Computed values

Calculations on La2ZrS5 in Pnma with r2SCAN+SOC yield an undoped Seebeck coefficient at 900 K of 51 uV/K. With r2SCAN, we obtain for PtSiSb in P21/c (at T = 300 K) a lattice thermal conductivity κL of 21 W/(m·K), a κ_lat without phonon-isotope scattering of 21 W/(m·K), a κL at 100 nm grain size of 9.1 W/(m·K), a lattice thermal diffusivity of 11 mm²/s, an isochoric heat capacity per unit volume of 1.92 MJ/(m³ K) and an anharmonic phonon linewidth as a percentage of phonon frequency (weighted by heat capacity) of 0.50.